Ir2CuMg (Cmm2) by HSE => DOS near EF (about ±0.4 eV) 0.513 states/eV per atom
NbNiB4 (Cmmm), on the lattice of ZrNiB4 by r²SCAN => DOS near EF (about ±0.4 eV) 0.389 states/eV per atom
HfPtSe2Te2 (C2/m, no. 12) by rVV10 => DOS near EF (about ±0.4 eV) 0.256 states/eV per atom
CuAl (Pmma, no. 51), on the lattice of AgAl by r²SCAN => DOS near EF (about ±0.4 eV) 0.260 states/eV per atom, highest zone-center phonon frequency of the computed cell 181.2 1/cm
Sr10MgCd (I4/mmm, no. 139), on the lattice of Ca10MgCd by GGA-PBEsol => DOS near EF (about ±0.4 eV) 1.154 states/eV per atom
Cd3Hg3S2Se4 (P-3m1, no. 164) by r²SCAN => DOS near EF (about ±0.4 eV) 0.316 states/eV per atom
Sr2NiCuP2 (Amm2, no. 38) by r²SCAN (remark: doubtful) => DOS near EF (about ±0.4 eV) 0.374 states/eV per atom
YCu4Zn2 (I4/mmm, no. 139) by AM05 => DOS near EF (about ±0.4 eV) 0.422 states/eV per atom
Pt4SiGe (Imma, no. 74) by GGA-PBEsol => DOS near EF (about ±0.4 eV) 0.249 states/eV per atom
BaAu2GaIn (F222) by r²SCAN => DOS near EF (about ±0.4 eV) 0.519 states/eV per atom, highest zone-center phonon frequency of the computed cell 153.4 1/cm
SnGeTe3 (P-31m, no. 162) by HSE12 => DOS near EF (about ±0.4 eV) 0.262 states/eV per atom
Ca3W2N6 (I4/mmm, no. 139) by LAK => DOS near EF (about ±0.4 eV) 0.069 states/eV per atom
Ba3SrMg4 (Im-3m, no. 229) by GGA-PBEsol => DOS near EF (about ±0.4 eV) 0.948 states/eV per atom, Voigt–Reuss–Hill shear modulus 11.02 GPa, polycrystalline Young's modulus (Hill) 27.65 GPa, highest zone-center phonon frequency of the computed cell 161.0 1/cm, BaMg–SrMg mixing energy (Pmma endmembers as reference) 2.702 meV per atom, Hill-averaged Poisson ratio 0.255
InSi (Cmcm, no. 63) by optB86b-vdW => DOS near EF (about ±0.4 eV) 0.437 states/eV per atom
Ti3RuCd2 (P4/mmm, no. 123) by r²SCAN-L => DOS near EF (about ±0.4 eV) 0.782 states/eV per atom, DOS spin polarization near EF -3.19 %, largest on-site spin moment 0.741 Bohr magnetons
Hf2Nb7 (C2/m) by rev-vdW-DF2 => DOS near EF (about ±0.4 eV) 1.376 states/eV per atom
Y6AlGaSe4 (C2/m, no. 12), +1.5% biaxial strain in the (001) plane by LAK => DOS near EF (about ±0.4 eV) 0.227 states/eV per atom
HfZrV10 (C2/m, no. 12) by r²SCAN+SOC => DOS near EF (about ±0.4 eV) 1.561 states/eV per atom
SbN2S2 (C2/m, no. 12) by r²SCAN+D3(BJ) => DOS near EF (about ±0.4 eV) 0.348 states/eV per atom, highest zone-center phonon frequency of the computed cell 2407 1/cm
Mo3RuCN (C2, no. 5) by HSE => DOS near EF (about ±0.4 eV) 0.472 states/eV per atom
pyrite-type PtSb2 (Pa-3), -2.25% biaxial strain in the (001) plane, other dimensions held by GGA-PBEsol => DOS near EF (about ±0.4 eV) 0.151 states/eV per atom, E_strain 22.74 meV per atom, mean in-plane stress (negative in compression) -7.660 GPa
ZnCdO2 (P-6m2, no. 187) by OFR2 => DOS near EF (about ±0.4 eV) 0.145 states/eV per atom
VZr2Se3S3 (P1, no. 1) by LDA => DOS near EF (about ±0.4 eV) 0.479 states/eV per atom, DOS spin polarization near EF 62.71 %, largest on-site spin moment 1.005 Bohr magnetons
Ta3Fe3Ni3Al2Ga (Imm2, no. 44) by MS-PBEl => DOS near EF (about ±0.4 eV) 0.329 states/eV per atom, DOS spin polarization near EF 39.21 %, largest on-site spin moment 1.353 Bohr magnetons